Simulation summary

TiMnO4 (Cccm) by PBEsol+DMFT => maximum dynamically screened moment of a d shell in the paramagnetic state 2.905 μB, largest instantaneous d-shell moment m_inst 3.118 μB
Mo₃VSeTe₇ (#156), Sb_Te defect (site 6 of 7), 1/21 substitution by PBEsol+DMFT => maximum dynamically screened moment of a d shell in the paramagnetic state 0.974 μB, largest instantaneous d-shell moment m_inst 2.102 μB
ZnCrAlS4 (Imma), Si substituting for Al, 1 in 4 by PBEsol+DMFT => maximum dynamically screened moment of a d shell in the paramagnetic state 3.213 μB, largest instantaneous d-shell moment m_inst 3.413 μB
LaYNiCu (#38) by PBEsol+DMFT => maximum dynamically screened moment of a d shell in the paramagnetic state 0.012 μB, largest instantaneous d-shell moment m_inst 1.002 μB, quasiparticle mass renormalisation 1.051
Ba₂Mn₂As₂O (#12), F_O defect, 1/4 substitution by PBEsol+DMFT => maximum dynamically screened moment of a d shell in the paramagnetic state 4.687 μB, largest instantaneous d-shell moment m_inst 4.723 μB
MnPd₄(110) surface (#87), 8.6-Å-thick slab by PBEsol+DMFT (remark: not the ground state) => maximum dynamically screened moment of a d shell in the paramagnetic state 4.186 μB, largest instantaneous d-shell moment m_inst 4.254 μB
La₃Cu₂BiO₈ (#99), Li_Cu defect (site 1 of 2), 1/4 substitution by PBEsol+DMFT => maximum dynamically screened moment of a d shell in the paramagnetic state 0.022 μB, largest instantaneous d-shell moment m_inst 0.815 μB
TiFePd₄ (#65), neutral Pd_Fe defect, calculated in a cell of 36 atoms by PBEsol+DMFT => maximum dynamically screened moment of a d shell in the paramagnetic state 2.523 μB, largest instantaneous d-shell moment m_inst 2.724 μB
Ni4ZnO8 (R-3m), Cu substituting for Ni (site 1 of 2), 1 in 8 by PBEsol+DMFT (remark: not the ground state) => maximum dynamically screened moment of a d shell in the paramagnetic state 1.819 μB, largest instantaneous d-shell moment m_inst 1.870 μB
Hf₄MnFe₃(110) surface (#123), 4.4-Å-thick slab by PBEsol+DMFT => maximum dynamically screened moment of a d shell in the paramagnetic state 2.077 μB, largest instantaneous d-shell moment m_inst 2.707 μB
Ta₂CrMn₈Al (#156), neutral V_Mn defect (next to 6 Mn), calculated in a cell of 36 atoms by PBEsol+DMFT => maximum dynamically screened moment of a d shell in the paramagnetic state 2.328 μB, largest instantaneous d-shell moment m_inst 3.041 μB
MnRhTe, (110) surface slab, ~11 Å thick, indexed on the ordered crystal's axes, outermost Mn replaced by Cd by PBEsol+DMFT => maximum dynamically screened moment of a d shell in the paramagnetic state 3.907 μB, largest instantaneous d-shell moment m_inst 4.010 μB
Sc₂MnRh₃ (#164) by PBEsol+DMFT => maximum dynamically screened moment of a d shell in the paramagnetic state 3.958 μB, largest instantaneous d-shell moment m_inst 4.059 μB
SrCuMnSe₃(010) surface (#11), 7.8-Å-thick slab by PBEsol+DMFT => maximum dynamically screened moment of a d shell in the paramagnetic state 3.790 μB, largest instantaneous d-shell moment m_inst 3.927 μB
Sr₂RhPtN (#123) by PBEsol+DMFT => maximum dynamically screened moment of a d shell in the paramagnetic state 0.087 μB, largest instantaneous d-shell moment m_inst 1.180 μB
TiNb2V (F-43m), (110) surface, 9.0 Å film by PBEsol+DMFT => maximum dynamically screened moment of a d shell in the paramagnetic state 1.700 μB, largest instantaneous d-shell moment m_inst 2.532 μB, quasiparticle mass renormalisation 1.665